According to PBEsol+DMFT, NiAgRb2F6 [No. 225] has a calculated energy band gap of 0.00 eV.

According to HSE, a (001) slab of Ni2Pt4Fe3 [No. 12] (t_film = 7.6 Å) has a calculated energy band gap of 0.00 eV.

At the r²SCAN level, a (110) slab of Al2RhRu2Nb [No. 99] (t_film = 4.3 Å) shows a calculated energy band gap of 0.00 eV.

According to HSE, a (100) surface slab of Zn5Ir2La5 (thickness t ≈ 12 Å (ordered-cell indices)) has a calculated energy band gap of 0.00 eV.

At the HSE level, Ga3Al2P4Sb [C2] shows a calculated energy band gap of 1.48 eV.

At the DFT-LDA level, the (10-10) surface of Cu5Si [P-62m] (15.2 Å film) shows a calculated energy band gap of 0.00 eV.

At the DFT-LDA level, a (100) slab of Ga3N2P [No. 44] (t_film = 10.2 Å) shows a calculated energy band gap of 1.36 eV.

At the HSE level, a (001) slab of cubic calcium hexafluorozirconate (t_film = 12.8 Å) shows a calculated energy band gap of 8.86 eV.